Compound & Space group & System & Functional & Remark & Result \\
\hline
hydroxyl-covered α-Al$_{2}$O$_{3}$(0001) surface bearing 15.3 bridging OH groups nm⁻² & - & reaction O-H* + Si(nPr)Cl3 → O-Si(nPr)Cl2* + HCl (first ligand exchange), 1.37 nm² slab cell & HSE06-D3(BJ)//r2SCAN+rVV10 & not checked against measurements & adsorption energy before reaction (negative if bound) -0.84 eV; reaction energy (from the separated reactants to the separated products) -0.41 eV; reaction energy (from the separated reactants to the separated products, at the best site found) -0.62 eV; reaction energy (from the separated reactants to the adsorbed products, before desorption) -0.90 eV; desorption energy of the gaseous product 0.49 eV \\
S at the Σ5 (310)[001] symmetric tilt grain boundary in fcc Cu & - & on Cu sites, solute coverage 4.95 atoms/nm² & r2SCAN & the solute changed the boundary's structure & shortest S-Cu distance 2.27 Å; Bader charge of the S solute -0.80 e; expansion normal to the boundary, relative to the clean one 0.16 Å \\
vacancy on the S site of free-standing puckered single-layer SnS & - & - & rev-vdW-DF2 & not checked against measurements & formation energy when neutral (from α-S) 2.02 eV; formation energy when neutral (Sn-rich) 1.19 eV; formation energy when neutral (S-rich) 2.02 eV \\
anatase (TiO$_{2}$) & - & $\mathrm{Ag_{Ti}}$, best-case growth conditions for incorporation, μ_Ag = 0 eV and μ_Ti = -7.8 eV with the elemental standard states as zero & r2SCAN with HSE06 band edges & not checked against measurements & formation energy with Fermi level at valence band top (charge -3) 10.60 eV; formation energy with Fermi level in mid gap 4.05 eV \\
gaseous Ge(OH)4⁺ & - & doublet, cation of: tetrahydroxygermane & ωB97X-D3(BJ) & - & zero-point energy 1.494 eV \\
SrRh$_{2}$P$_{2}$ & I4/mmm & r2SCAN-relaxed structure & r2SCAN & - & ballistic conductance per area (across the (001) plane) 0.443 ×10¹⁵ S/m²; ballistic conductance per area (across the (100) plane) 0.548 ×10¹⁵ S/m²; ballistic conductance per area (across the (110) plane) 0.584 ×10¹⁵ S/m²; ballistic conductance per area (across the (101) plane) 0.549 ×10¹⁵ S/m²; ballistic conductance per area (across the (111) plane) 0.583 ×10¹⁵ S/m² \\
Hf$_{0.5}$Zr$_{0.5}$O$_{2}$:Gd (Pca2₁, 6.25% cation-site substitution, 1.56% of O sites vacant for charge balance) & - & (111) thin film, in-plane biaxial strain +1%, one Hf$_{15}$Zr$_{15}$Gd$_{2}$O$_{63}$ quasirandom supercell, homogeneous ferroelectric switching along the polar/spacer layer-exchange path & r2SCAN & not checked against measurements & switching barrier 39.4 meV per formula unit; energy of the reversed state relative to the start, with the dopants left in place 13.8 meV per formula unit; spontaneous polarization (half the charge switched along c) 43.5 μC/cm² \\
amorphous InGaZnO4 of low density (4.75 g/cm³) & - & O atom (bonded to 2 In and 1 Ga; 2.91 Å from the defect) at an O vacancy holding one H (charge +1; as H on metal; the missing O was bonded to 2 Ga and 1 Zn; nearest metals Ga at 1.7 Å, Ga at 1.9 Å, Zn at 2.3 Å, Ga at 3.6 Å and In at 3.8 Å) & HSE06 on r2SCAN geometries & such values missed their lab check; a learned potential made the glass & quadrupole coupling C_Q of ¹⁷O 5.07 MHz \\
α-PbO$_{2}$-type TiO$_{2}$ with 4 Ga and 4 Sb both substituting for Ti per 8 formula units & - & stress-free P2/c cell, most stable atomic arrangement found & HSE06 on r2SCAN+rVV10 geometries & not checked against measurements; the α-PbO2-type cell's phonons weren't tested & theoretical band gap 3.34 eV \\
interstitial H in amorphous In-Ga-Zn-O with an In:Ga:Zn atomic ratio of 1:1:2 & - & 9-site average, 1 In and 2 Zn neighboring the hydroxyl O, E$_{F}$ = E$_{C}$, ½H$_{2}$ reference & HSE06 & a learned potential made the glass; not checked against measurements & formation energy (charge +1) -0.71 eV \\
neutral Co atom interacting with a neutral Y atom in vacuum & - & energetically lowest electronic state obtained & scalar-relativistic r2SCAN & - & highest occupied orbital energy (0.6 Å apart) -3.24 eV; highest occupied orbital energy (0.7 Å apart) -3.52 eV; highest occupied orbital energy (0.8 Å apart) -3.67 eV; highest occupied orbital energy (0.9 Å apart) -3.68 eV; highest occupied orbital energy (1 Å apart) -3.62 eV; highest occupied orbital energy (1.1 Å apart) -3.57 eV \\
amorphous Si$_{36}$N$_{22}$C$_{28}$H$_{54}$ (SiCN:H, [H] = 39 at.%) & - & reaction Si-H + HF → Si-F + H2 of one molecule with one Si-H bond, for one typical Si–H bond of length 1.49 Å, with Si bound to 1 H and 3 C and the departing H bound to 1 Si & PBE0-D3(BJ) on r2SCAN+rVV10 geometries & the glass is a bond-switching model & theoretical gap of the cell at Γ (before the molecule comes) 5.46 eV; theoretical gap of the cell at Γ (with the molecule beside it, before it reacts) 5.49 eV; theoretical gap of the cell at Γ (at the transition state) 5.13 eV; theoretical gap of the cell at Γ (in the product) 5.52 eV \\
reaction Ti(N(CH3)2)3(Cp)* → Ti(N(CH3)2)2(Cp)* + N(CH3)2* on Al-terminated γ-TiAl(110) & - & - & harmonic transition-state theory on optB88-vdW//rev-vdW-DF2 & the same calculation in rev-vdW-DF2 missed its lab check on barriers & log10 of the forward rate constant in s⁻¹ (200 °C) 3.9; log10 of the forward rate constant in s⁻¹ (300 °C) 5.2; log10 of the forward rate constant in s⁻¹ (400 °C) 6.1; log10 of the backward rate constant in s⁻¹ (300 °C, per site at unit coverages) -6.5; log10 of the reaction probability per collision from the gas (300 °C) -5.4 \\
a free-standing (010) film of 6 cation layers cut from polar orthorhombic (Pca21) ZrO2 & - & polar axis c, with 2 NH3 taken up on each face per 27 Å² cell & LDA on r2SCAN+rVV10 geometries & not checked against measurements; sensitive to the arrangement of H & magnitude of the difference between its faces' vacuum levels 0.00 eV \\
w-AlN with 33.3% Sc on the cation sublattice, ordered as complete columns parallel to c & - & unstrained single-domain Al$_{32}$Sc$_{16}$N$_{48}$ supercell & HSE06 & - & piezoelectric constant d33 18.8 pm/V; piezoelectric constant d31 -6.9 pm/V; piezoelectric constant d15 -2.4 pm/V; piezoelectric constant d33,f of a clamped film (along c) 10.74 pm/V \\
zincblende CdS & F$\bar{4}$3m & $\mathrm{Ge_{Cd}}$ & r2SCAN & - & unpaired electrons (charge +2) 0.0; unpaired electrons (charge +1) 1; unpaired electrons (charge 0) 0.0 \\